1. W2C (P-31m), +1% biaxial strain in the (11-20) plane: r²SCAN density of states within about 0.2 eV of the Fermi level 0.560 states/eV per atom, energy relative to the unstrained cell 4.662 meV/atom, mean in-plane stress, positive in tension 5.986 GPa
2. Au2NiSn (R3m), +3.6% shear strain between [1-100] and [0001]: r²SCAN density of states within about 0.2 eV of the Fermi level 0.521 states/eV per atom, mean Fermi velocity 6.495 10⁵ m/s, energy relative to the unstrained cell 0.961 meV/atom, shear stress 0.499 GPa